Simulation summary

Ti3Pd2Zn [P4mm] by r2SCAN -> interband imaginary permittivity ε″ at 0.5 eV 81, interband imaginary permittivity ε″ at 0.75 eV 54, interband imaginary permittivity ε″ at 1 eV 34, interband imaginary permittivity ε″ at 1.25 eV 27, interband imaginary permittivity ε″ at 1.5 eV 27, interband imaginary permittivity ε″ at 2 eV 25
FrYZnTe3 [Cmcm] by r2SCAN+rVV10 -> magnitude of the Zn quadrupole coupling constant 7.96 MHz, maximum zinc nuclear quadrupole resonance (NQR) frequency 2.28 MHz
PdC10N2H10Cl2 [P-1] by r2SCAN+rVV10 shifted to the HSE06 gap -> lowest photon energy with direct absorption coefficient α_dir ≥ 1 μm⁻¹ 4.15 eV, theoretical optical absorption onset relative to Eg 0.06 eV, lowest photon energy with direct absorption coefficient α_dir ≥ 10 μm⁻¹ 4.69 eV, direct absorption coefficient at 589 nm 0.00 per μm, ideal PCE at 0.5 μm absorber thickness (direct transitions only) 0.0 %
Na2TlInS4 [P2/m] by HSE06 -> theoretical minimum vertical gap between the valence and conduction bands 1.64 eV, theoretical band gap including spin-orbit coupling 1.53 eV, theoretical min. direct gap (incl. SOC) 1.65 eV
SrCaMgCl6 [P-31c] by HSE06 -> theoretical VBM–CBM gap 6.87 eV
Y6Bi3SbAs2 [C2/m] by r2SCAN+rVV10 (remark: metallic, and in good metals electrons carry most of the heat) -> bulk-to-shear modulus ratio 1.59, longitudinal elastic wave velocity (vl) 4.24 km s⁻¹, shear wave velocity 2.48 km s⁻¹, vm 2.75 km s⁻¹, θ_Debye 268 K, theoretical minimum κL 0.55 W/m-K
SrAg2AlS4 [I222] by r2SCAN -> ratio of absorption cross-section to particle volume for a small sphere suspended in water at wavelengths of 400 to 700 nm 5.5 μm²/μm³, ratio of absorption cross-section to particle volume for a small sphere suspended in water at wavelengths of 700 to 1350 nm 10 μm²/μm³
NdMo2SbO9 [C2/c] by HSE06 (remark: 4f levels left out) -> theoretical minimum vertical gap between the valence and conduction bands 4.33 eV, theoretical band gap including spin-orbit coupling 4.27 eV, theoretical min. direct gap (incl. SOC) 4.32 eV
Sb4Te3Se3 [Cm] by r2SCAN+rVV10 shifted to the HSE06 gap -> real part of the refractive index for E ∥ c at 589 nm 4.77, n (E ∥ b, λ = 589 nm) 4.95, n(589 nm) for E ⊥ bc 6.41
PtAgB [R-3m] by r2SCAN -> bulk modulus B0 123 GPa
Pt3Ga [P4/mbm] by r2SCAN -> Pt 5d partial density of states at the Fermi level per eV per Pt atom 0.63, Ga 4s partial density of states at the Fermi level per eV per Ga atom 0.080, Ga 4p partial density of states at the Fermi level per eV per Ga atom 0.076
ScNbFe2 [P4/mmm] by r2SCAN -> real part of the relative permittivity at 633 nm 2.8, ε2 at 633 nm 24